Computed values

Within HSE06@PBE, the (001) surface of CsI [Fm-3m] (15.3 Å film) is found to have an ionization potential of 6.1 eV. Experiment gives CsI (Pm-3m) an ionisation energy of 6.45 eV (photoelectric threshold).
monoclinic NaOH(010) surface [P2_1/m] (t_film = 10.1 Å) was studied in DFT-LDA, where its ionization potential equals 4.3 eV.
Within r2SCAN meta-GGA, GaAlSbAs(11-20) surface [R3m] (t_film = 8.3 Å) is found to have an ionization potential of 5.1 eV.
GaAl4P5(100) surface [I-4] (t_film = 17.4 Å) was studied in GGA-PBEsol, where its ionization potential equals 5.5 eV.
Within r2SCAN meta-GGA, α-quartz SiO2(0001) surface (t_film = 12.7 Å) is found to have an ionization potential of 8.7 eV. In the lab, SiO2 (amorphous) shows an ionisation energy of 9.4 eV.
Within HSE06@PBE, a nanosheet of MoSeS [P-3m1] (number of layers: 4) is found to have an ionization potential of 5.5 eV.
Within HSE06@PBE, the (110) surface of BNbO4 [I41/amd] (6.7 Å film) is found to have an ionization potential of 9.1 eV.
Within GGA-PBEsol, GaAlAs2(100) surface [Pmn2_1] (t_film = 8.0 Å) is found to have an ionization potential of 5.2 eV.
Within GGA-PBEsol, SiGe(100) surface [Iba2] (film thickness: 6.8 Å, termination: H) is found to have an ionization potential of 4.2 eV.
The (11-20) surface of In2CS [R3m] (5.7 Å film) was studied in GGA-PBE, where its ionization potential equals 4.7 eV.
Within DFT-LDA, CdHgTe2(11-20) surface [P3m1] (t_film = 6.9 Å) is found to have an ionization potential of 5.5 eV.
A nanosheet of Al2Ga2TeSeS2 was studied in DFT-LDA (remark: doubtful), where its ionization potential equals 5.5 eV.